When an ordered monolayer of the phosphonic acid C6H6F9O3P (R-PO(OH)2 → RPO3H* + ½ H2, R = 1H,1H,2H,2H-perfluorohexyl) on unmodified copper (111) (areal density 2.6 nm⁻², 1-molecule supercell) is calculated with BEEF-vdW on rev-vdW-DF2 geometries (remark: this kind of calculation missed its lab check; such changes were mostly too negative), the coating-induced work function change is -0.58 eV.
When an ordered monolayer of the phosphonic acid C4H11O3P (R-PO(OH)2 → RPO3H* + ½ H2, R = butyl) on unmodified molybdenum (110) (areal density 3.58 nm⁻², 1-molecule supercell) is calculated with r2SCAN+rVV10 on rev-vdW-DF2 geometries (remark: this kind of calculation missed its lab check; such changes were mostly too negative), the coating-induced work function change is -1.92 eV.